Computed values

Na2PtSi2 (P-3m1) by PET-MAD-S 1.6 (machine-learned potential) -> volume 29 Å^3/atom
Zr$_2$GeSiO$_8$ (Cmm2) by HSE03 -> theoretical bandgap energy 4.0 eV
CdI2-type MgI2 (P-3m1) by revPBE+D3(BJ) -> theoretical lowest direct bandgap 3.932 eV
NbFeP (F-43m) by r2SCAN -> density ρ 7.071 g/cm^3, mean nearest-neighbour distance 2.393 Å, a-axis length 5.527 Å, average P-site bond length (4 nearest neighbors) 2.393 Å
SnGe$_4$Si (P3m1) by MACE-MPA-0 (machine-learned potential) -> C$_{44}$ 26.66 GPa, Poisson's ratio ν$_H$ in the Hill approximation 0.297, empirically estimated Vickers hardness 4.583 GPa, polycrystalline longitudinal elastic wave velocity v$_l$ 4.625 km/s, S-wave velocity of the polycrystalline material 2.486 km/s, elastic Debye temperature θ$_D$ 284.0 K
Al$_2$PAs (R3m), under biaxial strain of -1.2% in the (0001) plane by PBEsol -> strain component in the direction normal to (0001) 0.674 %
MnFe2Co2 (Fmmm), +1.5% biaxial strain in the (001) plane by PBE -> net magnetic moment μ 2.1 Bohr magnetons per atom
Hg$_2$SeTe (P3m1) by PET-OMat-S+D3(BJ) (machine-learned potential) -> energy relative to the P$\bar{4}$m2 phase 6.74 meV/atom
gallium(II) sulfide, ultrathin sheet, strained +1.5% along both in-plane axes by HSE06@PBE -> theoretical lowest direct bandgap 3.222 eV
Li16Nb2N8O (R-3) by r²SCAN+rVV10 -> theoretical bandgap energy 3.9 eV
Zn$_2$Ti (P6$_3$/mmc) by PBE -> E$_{form}$ -0.2 eV/atom
Sn$_3$CdS$_4$ (P4mm) by rev-vdW-DF2 -> volume 25 Å^3/atom